N dangling bond (backed by three Ga) with O in place of the N near the interface of SiO2 on the polar faces of Al0.25Ga0.75N, 1.1 Å deep in Al0.25Ga0.75N, interface 2, N-face (000-1) Al0.25Ga0.75N/SiO2
functional: HSE
remark: one site in one model; not checked against measurements
passivation reaction energy (negative if exothermic) exchanging atoms with O2 molecules and N2 molecules (Fermi level at mid-gap of Al0.25Ga0.75N): -4.38 eV

an N dangling bond (backed by two Si) with O in place of the N near the interface of Si4O5N2 on Si(001), 4.5 Å into the amorphous Si4O5N2 from interface 2
functional: r²SCAN
remark: one site in one model; not checked against measurements
passivation reaction energy (negative if exothermic) exchanging atoms with O2 molecules and N2 molecules (Fermi level at mid-gap of Si): -4.09 eV

N dangling bond (backed by three Ga) with O in place of the N near the interface of SiO2 on the polar faces of GaN, 1.0 Å deep in GaN, interface 2, N-face (000-1) GaN/SiO2
functional: HSE
remark: one site in one model; not checked against measurements
passivation reaction energy (negative if exothermic) exchanging atoms with O2 molecules and N2 molecules (Fermi level at mid-gap of GaN): -4.32 eV